First-principles data

## cubic GaMgSc2 (No. 225)
DFT-HSE06 results
formation energy from the elements: -0.38 eV per atom

## tetragonal AgInLa6Zn4 (No. 139), +2.4% strain applied along the [001] axis
DFT-r2SCAN results
unit cell dimension a: 5.312 angstrom
c-axis length: 23.47 angstrom
theoretical density: 6.608 g/cm³
average nearest-neighbor distance: 3.270 angstrom
shortest center-to-vertex distance in the Ag coordination polyhedron: 3.395 angstrom
distance from Ag to its farthest first-shell neighbor: 3.989 angstrom

## orthorhombic Ir3Li3SiSn2Ti3 (No. 44)
DFT-PBEsol results
G_H: 82.33 GPa
E_VRH: 211.2 GPa
maximum zone-centre phonon frequency ω_max of the modelled cell: 471.3 1/cm
enthalpy of mixing ΔH_mix from the F-43m end members LiTiIrSn and LiTiIrSi: 5.913 meV/atom
Poisson's ratio (Voigt–Reuss–Hill average): 0.282
longitudinal wave velocity of the polycrystalline aggregate: 5.313 km s⁻¹

## Ba2AuIn3 (Cm), -3% biaxial strain in the (001) plane
DFT-r2SCAN results
distance from In to its farthest first-shell neighbor: 3.146 angstrom
perpendicular strain ε_⊥ along the (001) normal: 2.778 %

## cubic Cu4PdSr (No. 216)
DFT-PBEsol results
remark: without LO-TO splitting
ω_max(Γ): 262 1/cm

## orthorhombic CsNiO2Rb (No. 63)
DFT-PBEsol results
harmonic average of the effective mass of holes over crystal directions: 1.493 m_0
G_H: 10.98 GPa
E_VRH: 28.94 GPa
maximum zone-centre phonon frequency ω_max of the modelled cell: 835.3 1/cm
largest single-site spin moment (m_max): 1.203 μB
enthalpy of mixing ΔH_mix from the I4/mmm end members Cs2NiO2 and Rb2NiO2: 6.331 meV/atom

## cubic CoInPtSc (No. 216)
GAM results
B_0: 114 GPa

## cubic FeMnSnV (No. 216)
DFT-PBEsol results
lowest zone-centre optic mode frequency (negative when imaginary): 163.0 1/cm

## orthorhombic C4TiW3 (No. 35)
DFT-r2SCAN results
formation energy from the elements: -0.19 eV per atom

## orthorhombic AgCl3Na2 (No. 71), (001) in-plane biaxial strain of -2%
PBE0 results
calculated direct gap E_g,dir: 5.339 eV
ΔE vs. the undeformed cell: 2.766 meV/atom
mean in-plane normal stress in the tension-positive convention: -1.011 GPa

## rhombohedral Cd3Hg2S5 (No. 160)
DFT-HSE06 results
calculated direct gap E_g,dir: 1.145 eV

## orthorhombic GeNi2Si5Sr2 (No. 38)
DFT-r2SCAN results
cell volume per atom: 17.3 Å^3/atom